Computed values

crystal, symmetry, theory, DOS(EF) (with SOC) [per eV per atom], cohesive energy including spin-orbit coupling [eV per atom]
Al1 Ir1 Zr1, "Pnma, #62", r²SCAN, 0.51, 6.21